First-principles data

* the gas-phase ligand exchange SiH2I2 + Al(N(CH3)2)3 → SiH2IN(CH3)2 + Al(N(CH3)2)2I: ωB97X-D3(BJ) Si-I distance (reacting bond in the first reactant) 2.41 Å, Si-I Mayer bond order (reacting bond in the first reactant) 1.18, Hirshfeld charge on the Si in the first reactant 0.24 e, Al-N distance (reacting bond in the second reactant) 1.78 Å, Al-N Mayer bond order (reacting bond in the second reactant) 1.11, Hirshfeld charge on the Al in the second reactant 0.58 e